Simulation summary

Compound	Method	Remark	Adatom hop rate per path along the easy diffusion direction at 25 °C [s⁻¹]	Adatom hop rate per path along the easy diffusion direction at 100 °C [s⁻¹]	Adatom hop rate per path along the easy diffusion direction at 250 °C [s⁻¹]	Adatom hop rate per path along the easy diffusion direction at 400 °C [s⁻¹]
isolated Ti adatom on Al(100)	transition-state theory on r2SCAN+rVV10	this method missed its lab check on barriers; functionals disagree on its spin	0.10	56	73000	3.9e+06
a single Mo adatom on Cu(100) with Cr in a quarter of its top layer	transition-state theory on r2SCAN+rVV10 with PBEsol's prefactor	not checked against measurements; functionals disagree on its spin; the added element's arrangement is assumed	39000	1.9e+06	1.6e+08	1.8e+09